First-principles data

Q: What does PET-OMat-S (machine-learned potential) give for Pb substituting for Ge in Sn4GeSe5 (I4) (1 in 4)?
A: The energy of substitution is -0.7 eV.

Q: What does SevenNet-0 (machine-learned potential) give for a substitutional silver impurity at the copper site in Cu1 Ga1 Pt2 Sr1 (I-4m2) (1 in 5)?
A: The energy of substitution is 0.2 eV.

Q: What does LDA give for a substitutional arsenic impurity at the sulfur site (site 3 of 4) in Pb4 S4 Se3 Sn3 (Cm) (1 in 12) (remark: doubtful: it includes the strain energy of another functional's geometry)?
A: The energy of substitution is 1.5 eV.

Task: estimate the r²SCAN result for a substitutional platinum impurity at the indium site in chalcopyrite silver indium ditelluride (1 in 8).
Answer: energy of substitution 1.9 eV

Task: estimate the MACE-MPA-0 (machine-learned potential) result for a substitutional lead impurity at the arsenic site (site 2 of 2) in As1 Nb4 P3 (Pm) (1 in 4).
Answer: energy of substitution 3.1 eV

Task: estimate the AM05 result for a substitutional gold impurity at the palladium site in Pd1 Pt1 Si1 (Pnma) (1 in 8) (remark: doubtful: it includes the strain energy of another functional's geometry).
Answer: energy of substitution 1.2 eV

Task: estimate the HSE result for a substitutional zirconium impurity at the titanium site (14-fold site) in Sn1 Ti2 (P6_3/mmc) (1 in 24).
Answer: energy of substitution -0.2 eV

Task: estimate the r²SCAN result for Hf substituting for Nb (site 1 of 2) in NbIr (Pmma) (1 in 12).
Answer: energy of substitution -0.4 eV